- HfO2 in Pca21, Ti on Hf's site next to interstitial H, charge +2, C1 symmetry, atom: the defect's H, with 1 O, 1 Ti and 1 Hf as neighbours: r2SCAN H···A distance (A = nearest acceptor faced by O–H, here O) 1.85 Å, oxygen–oxygen distance from the donor to the closest acceptor that its O–H bond points towards 2.65 Å, ∠O–H···O (nearest acceptor faced by O–H) 137 deg
- wurtzite BeO in P63mc, vacancy of Be next to interstitial H, charge 0, C1 symmetry, atom: the defect's H, with 1 O as neighbours: r2SCAN H···A distance (A = nearest acceptor faced by O–H, here O) 2.04 Å, oxygen–oxygen distance from the donor to the closest acceptor that its O–H bond points towards 2.81 Å, ∠O–H···O (nearest acceptor faced by O–H) 133 deg